Calculated properties

Q: What does r2SCAN on HSE06 geometries give for a Fe substitutional on Zr in monoclinic ZrO2 (P21/c) (0 charge state, S = 2, near-C1 symmetry) (remark: the ground state is unsure)?
A: The net spin on all the Fe atoms is 3.51 electrons, the net spin on all the O atoms is 0.44 electrons and the net spin on all the Zr atoms is 0.04 electrons.

Task: estimate the r2SCAN+rVV10 result for the etch step (*Si)2(*SiF)SiF + H2O(g) → (*Si)2SiF(OH) + *SiHF (H2O breaking the Si-Si dimer bond) on Si(100)-(2×1), with one F on each dimer atom (1.18 nm² cell).
Answer: zero-point correction to the activation barrier (from the adsorbed state) -0.03 eV, zero-point correction to the transition-state energy (relative to the separated reactants) 0.04 eV, zero-point correction to the adsorption energy before reaction 0.06 eV and zero-point correction to the reaction energy (from the separated reactants to the product) 0.02 eV

Task: estimate the B2GP-PLYP-D3(BJ)//ωB97X-D3(BJ) result for gaseous OsH (name: osmium monohydride) (remark: not checked against measurements).
Answer: vertical ionization energy 8.23 eV and adiabatic ionization energy 8.24 eV

Q: What does TASK on r2SCAN geometries give for InP (F-43m) at a substitutional Mg doping level of 7.3×10²⁰ cm⁻³ (In-site dopant fraction x = 3.7%) (ordered neutral dopants, r2SCAN+rVV10 lattice parameters of the pristine host, spin-orbit coupling neglected) (remark: not checked against measurements)?
A: The dopant scattering potential for holes (rms matrix element times cell volume, between states 0.62 Å⁻¹ apart and 0.28 eV from the band edge) is 6 eV Å³.

Q: What does CCSD(T)//ωB97X-D3(BJ) give for the gas-phase dissociative ionization e⁻ + Al(nBu)Cl2 → Al(nBu)Cl + Cl⁺ + 2 e⁻ (remark: not checked against measurements)?
A: The thermochemical threshold energy at 0 K is 18.03 eV.

Q: What does rev-vdW-DF2 give for the elementary step *Al(acac)(CH3) → *Al(CH3) + *acac on CoAl(110) (Al/Co-terminated) (acac: acetylacetonate) (remark: this method puts whole depositions too far uphill; the program warned about an electronic state)?
A: The reaction energy (each species adsorbed separately) is 0.46 eV.

Task: estimate the PBEsol on HSE06 geometries result for a F substitutional on O complexed with a Mg substitutional on In in c-In2O3 (charge +1, spin 1/2, on the In site with 6 O at a mean 2.18 Å, about C1 symmetry, nucleus: In with 5 O at 2.08 to 2.19 Å, 2.57 Å from the atom with the most spin).
Answer: quadrupole coupling eQVzz/h of ¹¹⁵In 120 MHz and net spin on the atom (in its Voronoi cell) -0.001 electrons

Task: estimate the harmonic transition-state theory on RPBE//rev-vdW-DF2 result for TiI4* + AlI2* → AlI3* + TiI3* on Al3Ti(110) (Al termination) (remark: close to its periodic image, so may depend on the cell's size; further bonds break past the saddle).
Answer: log10 of the forward rate constant in s⁻¹ (200 °C, per site at unit coverages) 6.8, log10 of the forward rate constant in s⁻¹ (300 °C, per site at unit coverages) 7.8, log10 of the forward rate constant in s⁻¹ (400 °C, per site at unit coverages) 8.5 and log10 of the backward rate constant in s⁻¹ (300 °C, per site at unit coverages) 6.5

Task: estimate the r2SCAN-D4//ωB97X-D3(BJ) result for the reaction MnO(OH)2(g) + e⁻ → Mn(OH)2⁺(g) + O⁻(g) + e⁻ (remark: not checked against measurements).
Answer: thermochemical threshold energy at 0 K 11.28 eV

Q: What does DFT (r2SCAN) give for a Ga atom (bonded to 4 O at 1.83 to 1.90 Å) in amorphous In-Ga-Zn-O (In:Ga:Zn = 1:3:6) (melt-quench model no. 4, without defects) (remark: such values missed their lab check; a learned potential made the glass)?
A: The quadrupole coupling C_Q of ⁷¹Ga is 17.6 MHz and the field-gradient asymmetry η is 0.47.

Q: What does optB88-vdW//rev-vdW-DF2 give for the dissociation of adsorbed SiHF2 into adsorbed SiF2 and H on Mo(111) (remark: the same calculation in rev-vdW-DF2 missed its lab check)?
A: The activation barrier from the adsorbed reactant is 0.31 eV.

Q: What does LAK on r2SCAN geometries give for a Zn atom (bonded to 4 O; 2.28 Å from the defect) at an O vacancy holding two H (charge +2; as one H on metal and a hydroxyl; the missing O was bonded to 1 In and 3 Zn; nearest metals Zn at 1.8 Å, In at 2.0 Å, Zn at 2.4 Å, Zn at 2.4 Å and In at 3.6 Å) in amorphous In-Ga-Zn oxide (In:Ga:Zn = 5:1:6) (remark: such values missed their lab check; a learned potential made the glass; includes a lasting rearrangement of the glass)?
A: The quadrupole coupling C_Q of ⁶⁷Zn is 26.2 MHz.

Task: estimate the r2SCAN+rVV10 result for the etch step ClF3(g) → ClF2 (near the surface, with no covalent bond to it) + F (held as an anion, near the surface but with no covalent bond to it), with none of the surface's bonds parted (the first reaction of ClF3 near the Si-N back bond (to *NH) of (*N)2(*NH)SiF) on β-Si3N4(0001) surface with 6.0 NH2 and 6.0 NH groups per nm² (in-plane supercell area: 1.50 nm2).
Answer: zero-point correction to the adsorption energy before reaction 0.01 eV and zero-point correction to the reaction energy (from the separated reactants to the product) -0.04 eV

Q: What does non-spin-polarized r2SCAN+rVV10//rev-vdW-DF2 give for the dissociation of adsorbed CH2OH into adsorbed CHOH and H on Rh(211) (remark: the same calculation in rev-vdW-DF2 missed its lab check; these minima needn't be the lowest)?
A: The forward barrier from the local minimum just before the transition state is 0.067 eV and the reverse barrier from the local minimum just after the transition state is 0.687 eV.

Q: What does ωB97M-V//ωB97X-D3(BJ) give for gaseous Mo(CO)3(PF3) (name: tricarbonyl(trifluorophosphine)molybdenum)?
A: The Mo 4d share of the orbital emptied by vertical ionization is 69 %, the O 2p share of the orbital emptied by vertical ionization is 19 %, the C 2p share of the orbital emptied by vertical ionization is 9 % and the root-mean-square radius of the orbital emptied by vertical ionization is 1.7 Å.

Task: estimate the DFT (r2SCAN) result for Au (Fm-3m) (in shear on (110) along [001], other stresses relaxed).
Answer: shear modulus (at small strain) 23.9 GPa

Task: estimate the PBEsol + a wind-force scattering model result for the hop of a host Al atom into an adjacent Al vacancy in AlZr (Cmcm) (jump distance 4.27 Å, fractional displacement (0, 0, 1)) (remark: the same calculation in r2SCAN missed its lab check; not relaxed in its magnetic state; another atom leaves its site on the way; the calculated sign isn't robust; its sign is often wrong in transition metals).
Answer: electron-wind coefficient K, the wind's effective charge times the resistivity (negative if pushed along the electron flow) (current along the jump) -16 μΩ cm

Q: What does LAK on r2SCAN geometries give for an In atom (with a share of the trapped electrons; neighbours O at 2.07, 2.21, 2.29 and 2.32 Å; nearest metal Zn at 2.80 Å; 1.55 Å from the defect) at an O vacancy (charge 0; the missing O was bonded to 2 In and 2 Zn; nearest metals In at 1.6 Å, In at 1.9 Å, Zn at 2.4 Å, Zn at 3.1 Å and Ga at 3.6 Å) in amorphous InGaZnO4 of low density (5.53 g/cm³) (remark: such values missed their lab check, which had only other elements; a learned potential made the glass)?
A: The quadrupole coupling C_Q of ¹¹⁵In is -290 MHz and the field-gradient asymmetry η is 0.41.

Task: estimate the r2SCAN+rVV10//rev-vdW-DF2 result for the reaction Al(acac)* → Al* + acac* on Co(0001) (acac: acetylacetonate) (remark: this method puts whole depositions too far uphill).
Answer: reaction energy (each species adsorbed separately) 1.41 eV

Task: estimate the transition-state theory on r2SCAN+rVV10 result for (diethylamino)trimethylsilane adsorbed on OH-terminated amorphous HfO2 (6.7 OH nm⁻²) (1.19 nm² periodic slab model) (remark: not checked against measurements; one patch of a glass that a learned potential made).
Answer: Arrhenius activation energy of molecular desorption (250 °C) 1.00 eV, log10 of the prefactor of molecular desorption in s⁻¹ (250 °C) 19.1, log10 of the rate constant of molecular desorption in s⁻¹ (150 °C) 7.2, log10 of the rate constant of molecular desorption in s⁻¹ (250 °C) 9.5, log10 of the rate constant of molecular desorption in s⁻¹ (350 °C) 11.1 and log10 of the rate constant of molecular desorption in s⁻¹ (450 °C) 12.1

Task: estimate the DFT (r2SCAN) result for interstitial hydrogen in amorphous indium gallium tin oxide (In:Ga:Sn = 4:1:1) (defect charge -1, H bridging two In at 1.83 and 2.02 Å, H to nearest O 2.49 Å) (remark: a learned potential made the glass; this method's wavenumbers just missed their lab check).
Answer: highest harmonic wavenumber of H 1563 cm-1 and Bader charge of H -0.46 e

Q: What does RPBE//rev-vdW-DF2 give for an adlayer of EtCp on Ir(211) (1.09 nm² cell) (remark: not checked against measurements)?
A: The mean formation energy per adsorbate (0.9 per nm², against CH4(g) and H2(g)) is 6.50 eV, the mean formation energy per adsorbate (1.8 per nm², against CH4(g) and H2(g)) is 6.69 eV and the mean formation energy per adsorbate (2.7 per nm², against CH4(g) and H2(g)) is 7.10 eV.

Task: estimate the DFT (LDA) result for perovskite SrTiO3 with 1 Sr replaced by Ba in a supercell of 4 formula units ((111) film clamped to the lattice of SrRuO3, space group Pm, pseudocubic axes a ≤ b ≤ c) (remark: not checked against measurements; for one orientation of the dopants; its symmetry isn't settled).
Answer: lattice constant a 3.870 Å, lattice constant b 3.874 Å, lattice constant c 3.874 Å, volume per formula unit 58.07 Å³, mean bond angle at the anions that join octahedra 176.4 degrees and largest deviation of a cell angle from 90° 0.3 degrees

Task: estimate the LAK on r2SCAN geometries result for SiGe (F-43m) at a substitutional P doping level of 2.2×10²⁰ cm⁻³ (Si-site dopant fraction x = 0.926%) (ordered alloy phase, periodic dopants in the neutral charge state, undoped r2SCAN lattice vectors, spin-orbit effects omitted) (remark: not checked against measurements).
Answer: shift of the valence band edge on doping (aligned at the host's cores) -0.017 eV, spectral weight kept by the valence band edge 99 %, share of the valence band edge on P 0.4 %, shift of the conduction band edge on doping (aligned at the host's cores) -0.025 eV, spectral weight kept by the conduction band edge 98 % and share of the conduction band edge on P 1.8 %

Q: What does scalar-relativistic ωB97M-V give for an isolated neutral S–Ca atom pair (ΔE = E_pair − ΣE_atom, lowest electronic state identified) (remark: not checked against measurements)?
A: The interaction energy (0.15 Å apart) is 11148.5 eV, the interaction energy (0.2 Å apart) is 6396.9 eV, the interaction energy (0.25 Å apart) is 4074.1 eV, the interaction energy (0.3 Å apart) is 2805.1 eV, the interaction energy (0.35 Å apart) is 1931.4 eV and the interaction energy (0.4 Å apart) is 1365.5 eV.

Task: estimate the binary-encounter-Bethe (BEB) theory on Hartree-Fock orbitals with an ωB97M-V threshold result for gaseous Pt(cod) (name: (1,5-cyclooctadiene)platinum) (remark: not checked against measurements; Hartree-Fock's electronic state may differ from DFT's).
Answer: peak total electron-impact ionization cross section 27.0 Å² and electron energy at the peak of the ionization cross section 72 eV

Task: estimate the DD-RSH-CAM result for a P substitutional on S in rhombohedral MoS2 (3a site, CN = 3 (Mo), d_avg = 2.40 Å) (remark: may be too deep; this method missed its lab check).
Answer: transition level above valence band (0/-1) 0.14 eV and transition level below conduction band (0/-1) 1.24 eV

Task: estimate the HISS result for a Si dangling bond (backed by three Si) with added H near the interface of SiO2 on Si(001) (model 3) (0.9 Å into the Si from interface 2) (remark: one site in one model; shallow levels aren't counted; a lower structure may be missing).
Answer: stable charge across the gap of Si 0.00 e

Q: What does transition-state theory on ωB97M-V//r2SCAN+rVV10 give for Ge2H6 adsorbed on Si0.5Ge0.5(100)-(2×1), with one H on each dimer atom (1.22 nm² cell) (remark: not checked against measurements; one random arrangement of the alloy)?
A: The log10 of the rate constant of molecular desorption in s⁻¹ (150 °C) is 11.0, the log10 of the rate constant of molecular desorption in s⁻¹ (250 °C) is 11.9, the log10 of the rate constant of molecular desorption in s⁻¹ (350 °C) is 12.5 and the log10 of the rate constant of molecular desorption in s⁻¹ (450 °C) is 13.0.

Q: What does RPBE//r2SCAN+rVV10 give for the reaction SiH3* + H* → SiH2* + H2(g) (elimination from an adsorbed fragment; the group's H leaves with the other site's H) at two bonded surface atoms (Ge-SiH3 and Ge-H) on otherwise H-passivated Ge(110) surface (1.36 nm² simulation cell) (remark: not checked against measurements)?
A: The activation barrier is 1.96 eV.

Q: What does B2GP-PLYP-D3(BJ)//ωB97X-D3(BJ) give for the gas-phase dissociation HfCp(NMe2) → Hf(NMe2) + Cp (remark: not checked against measurements)?
A: The bond dissociation energy at 0 K is 4.25 eV.

Task: estimate the RPBE//r2SCAN+rVV10 result for the reaction Zr* + 4 F* + 2 SiCl4(g) → Zr vacancy + ZrF2Cl2(g) + 2 SiFCl3(g) at a top Zr atom (originally bonded to 6 F) on β-phase ZrF4(100) (in-plane supercell area: 1.54 nm2) (remark: r2SCAN+rVV10 missed its lab check on which materials etch).
Answer: overall reaction energy per atom removed 0.20 eV